Crystal  Space group  Functional  E_f [eV/atom]
AlLuO8Ta2  P2  MACE-MPA-0 (machine-learned potential)  -3.2